Computed values

compound	symmetry	case	functional	average surface stress (f_xx + f_yy)/2 (positive in tension) [N/m]
Ba3MoN3	P63/m	(0001) surface, ending in Ba3MoN3 over Ba3MoN3	r2SCAN+rVV10	1.2
KNaThF6	P-3	(0001) surface, ending in K over 3 F	r2SCAN meta-GGA	0.0
SnVO(PO4)	P-1	(100) surface, ending in O over Sn	r2SCAN+U	1.2
AgMgY	P-62m, #189	(10-10) slab, Y-terminated, with Ag beneath	r2SCAN meta-GGA	0.5
Al2Ce3I2	C2/m, #12	(001) slab, I-terminated, with I and Ce beneath	r2SCAN+rVV10	0.1
CuS2C2N2	P-1, #2	(001) slab, S-terminated, with C beneath	r2SCAN+rVV10	0.0
Zn2RuSc3	P4/mmm, #123	(100) slab, terminated by half a layer of Sc, with RuZn2 beneath	r2SCAN meta-GGA	1.9
CuAuSeS3	P21/m	(10-2) surface, ending in half a plane of Se2S4 over S	r2SCAN meta-GGA	-0.1
InAuSr	Pnma, #62	(001) slab, In-terminated, with Au beneath	r2SCAN meta-GGA	1.0
La3Ni2P2N3	I4/mmm	(101) surface, ending in half a plane of N over La and Ni	r2SCAN meta-GGA	-0.2
Rh3YSi2	Imma, #74	(110) slab, terminated by half a layer of Rh, with Si beneath	r2SCAN meta-GGA	1.2
Cu2Ba3As4	C2/m, #12	(001) slab, As-terminated, with Ba beneath	r2SCAN+rVV10	0.8